Pt7Ag5 [P2/m], (100) surface, 5.9 Å film by DFT (PBEsol) -> DOS within ~0.2 eV of EF 1.116 states/eV per atom
Zr2O, (010) surface slab, ≈8 Å thick, Zr → Hf substitution at the outermost Zr sites by HSE06 hybrid DFT -> DOS within ~0.2 eV of EF 0.673 states/eV per atom
CaRuGa2 [Pnma], (0 0 1) slab, 8.8-Å-thick slab by HISS -> DOS within ~0.2 eV of EF 0.425 states/eV per atom
Y3PtIn5 [P-62m], (10-10) slab, 12.8-Å-thick slab by r2SCAN meta-GGA -> DOS within ~0.2 eV of EF 0.476 states/eV per atom
InSe, (001) film, about 9 Å thick, with Ga for the outermost In by DFT-LDA -> DOS within ~0.2 eV of EF 0.412 states/eV per atom
ScSeS [P21] by WC (remark: doubtful: the cell's symmetry or starting geometry may have kept it from a lower structure) -> DOS within ~0.2 eV of EF 0.000 states/eV per atom
ScMnRh2 [Fm-3m], (1 1 0) slab, 4.4-Å-thick slab by r2SCAN meta-GGA -> DOS within ~0.2 eV of EF 0.725 states/eV per atom, maximum atom-resolved spin moment 4.118 μ_B
CoPt2Ni2Si4 [P3m1] by r2SCAN meta-GGA -> DOS within ~0.2 eV of EF 0.437 states/eV per atom
IrRh4In5 [P4/mmm] by TM -> DOS within ~0.2 eV of EF 0.365 states/eV per atom
Ta6Ni7 [R-3m], (10-11) surface, 12.3 Å film by r²SCAN+rVV10 -> DOS within ~0.2 eV of EF 0.971 states/eV per atom
Co2PtNi2, (110) surface slab, thickness t ≈ 7 Å (ordered-cell indices), Mn substitution at the outermost Pt sites by DFT (PBEsol) -> DOS within ~0.2 eV of EF 1.031 states/eV per atom, spin polarization ratio near the Fermi energy -58.68 %, maximum atom-resolved spin moment 3.902 μ_B
CeFe2P2 [I4/mmm], (100) surface, 3.8 Å film by DFT (PBEsol) (remark: doubtful) -> DOS within ~0.2 eV of EF 0.681 states/eV per atom